Cu3Si2 (R-3m) by r2SCAN (remark: without LO-TO splitting) => ω_max(Γ) 342 cm^-1
BaNi2P2 (#139), biaxially strained by +1.2% in the (001) plane by CHGNet 0.3.0 (machine-learned potential) => frequency of the lowest Γ-point optical mode (negative values denote imaginary frequencies) 65.44 cm^-1
vanadium(IV) sulfide (#166) by HSE06+D3(BJ) (remark: doubtful) => calculated E_gap 0.28 eV
Ir5Pt (#65), biaxially strained by +2% in the (001) plane by WC => calculated E_gap 0.00 eV